{"formula": "bare Ru(0001)", "case": "reaction C2F3O2* → CF3* + CO2 at a full inhibitor layer of CF3COOH (bound by CF3COOH → C2O2F3* + ½ H2; 6.3 per nm²), 1.57 nm² cell", "xc": "transition-state theory on optB88-vdW//r2SCAN+rVV10", "remark": "r2SCAN+rVV10 missed its lab check on layers' densities and losses; other bonds change too; with estimated vibrations", "Arrhenius parameter Ea for the forward rate constant at 250 °C [eV]": 2.07, "log10(kf/s⁻¹) at 250 °C": -6.8, "log10(k_rev/s⁻¹) at 250 °C": 8.4}
{"formula": "amorphous In-Ga-Zn-O (In:Ga:Zn = 1:3:6)", "case": "O atom (bonded to 2 Ga and 1 Zn; 3.04 Å from the defect) at an O vacancy (charge +2; the missing O was bonded to 1 Ga and 3 Zn; nearest metals Zn at 2.1 Å, Ga at 2.3 Å, Zn at 2.5 Å, Zn at 2.6 Å and Zn at 3.1 Å)", "xc": "r2SCAN", "remark": "such values missed their lab check; a learned potential made the glass; includes a lasting rearrangement of the glass", "¹⁷O NMR quadrupolar coupling parameter C_Q [MHz]": 5.19, "quadrupole asymmetry parameter η": 0.77}
{"formula": "amorphous gallium zinc oxide with an atomic Ga:Zn ratio of 2:1", "case": "O atom (bonded to 2 Ga and 1 Zn at 1.83 to 1.93 Å), defect-free, quenched sample 1", "xc": "HSE06 on r2SCAN geometries", "remark": "such values missed their lab check; a learned potential made the glass", "¹⁷O NMR quadrupolar coupling parameter C_Q [MHz]": 4.95}
{"formula": "H_i defect in amorphous In-Ga-Zn oxide, cation ratio In:Ga:Zn = 1:2:1", "case": "charge -1, as a hydroxyl whose O is bonded to Ga at 1.92 Å, Zn at 2.07 Å, with the next O 2.02 Å from H", "xc": "r2SCAN", "remark": "a learned potential made the glass; this method's wavenumbers just missed their lab check", "ν_O-H (harmonic) [1/cm]": 3590, "O-H bond length [Å]": 0.971, "QB(H) [e]": 0.57}